Calculated properties

Within DD-RSH-CAM, P on Si's site in Cu8SiSe6 (space group Pmn21) (remark: By its imaginary polar vibration the perfect crystal would distort at 0 K, and these numbers are for the undistorted form) is found to have a (1+/0) level relative to the valence band maximum of 1.42 eV and a (1+/0) level's depth below the conduction band minimum of 0.16 eV. C incorporated on the P sublattice (CP) in monoclinic GeP (space group C2/m, monoclinic) (Wyckoff position 4i (0.34, 0, 0.32)) was studied in HSE06, where its (0/1-) level relative to the valence band maximum equals 0.33 eV and its (0/1-) level's depth below the conduction band minimum equals 0.79 eV.